Compound & Space group & Theory & Result \\
\hline
CrMn2B4 & #71 & r2SCAN & average QTAIM charge of Cr 1.11 e; average QTAIM charge of Mn 0.72 e; average QTAIM charge of B -0.64 e \\
RbTmSnBr6 & #149 & r2SCAN+rVV10 & average QTAIM charge of Rb 0.86 e; average QTAIM charge of Tm 2.04 e; average QTAIM charge of Sn 1.22 e; average QTAIM charge of Br -0.69 e \\
Cs2AgTaS4 & #70 & r2SCAN+rVV10 & average QTAIM charge of Cs 0.83 e; average QTAIM charge of Ag 0.33 e; average QTAIM charge of Ta 2.01 e; average QTAIM charge of S -1.00 e \\
Ca2CdSb2 & #36 & r2SCAN+rVV10 & average QTAIM charge of Ca 1.41 e; average QTAIM charge of Cd 0.10 e; average QTAIM charge of Sb -1.46 e \\
Pb3Cr2(PO4)4 & #14 & r2SCAN+U & average QTAIM charge of Pb 1.52 e; average QTAIM charge of Cr 2.01 e; average QTAIM charge of P 3.87 e; average QTAIM charge of O -1.50 e \\
Sr2GdTaO6 & P21/c & r2SCAN & average QTAIM charge of Sr 1.62 e; average QTAIM charge of Gd 2.12 e; average QTAIM charge of Ta 3.01 e; average QTAIM charge of O -1.39 e \\
TiPt5Al & P4/mmm & r2SCAN & average QTAIM charge of Ti 1.71 e; average QTAIM charge of Pt -0.79 e; average QTAIM charge of Al 2.21 e \\
IrAt3 & C2/m & r2SCAN+rVV10 & average QTAIM charge of Ir -0.08 e; average QTAIM charge of At 0.03 e \\
CsAgO2 & #63 & r2SCAN & average QTAIM charge of Cs 0.87 e; average QTAIM charge of Ag 1.09 e; average QTAIM charge of O -0.98 e \\
Na3Ca2YbBiSb2 & #38 & r2SCAN+rVV10 & average QTAIM charge of Na 0.77 e; average QTAIM charge of Ca 1.40 e; average QTAIM charge of Yb 1.31 e; average QTAIM charge of Bi -2.13 e; average QTAIM charge of Sb -2.14 e \\
In7RhGeO8 & F-43m & r2SCAN & average QTAIM charge of In 1.31 e; average QTAIM charge of Rh -1.12 e; average QTAIM charge of Ge 2.42 e; average QTAIM charge of O -1.31 e \\
Zr2VMn3 & P63/mmc & r2SCAN & average QTAIM charge of Zr 1.12 e; average QTAIM charge of V 0.04 e; average QTAIM charge of Mn -0.76 e \\
MgAu3In & Cm & r2SCAN & average QTAIM charge of Mg 1.63 e; average QTAIM charge of Au -0.75 e; average QTAIM charge of In 0.61 e \\
BaMnSe3 & #11 & r2SCAN+rVV10 & average QTAIM charge of Ba 1.48 e; average QTAIM charge of Mn 1.05 e; average QTAIM charge of Se -0.84 e \\
Zr2Fe3Rh & #194 & r2SCAN & average QTAIM charge of Zr 1.38 e; average QTAIM charge of Fe -0.42 e; average QTAIM charge of Rh -1.50 e \\
PdPt4Se8 & #166 & r2SCAN & average QTAIM charge of Pd 0.18 e; average QTAIM charge of Pt 0.18 e; average QTAIM charge of Se -0.11 e \\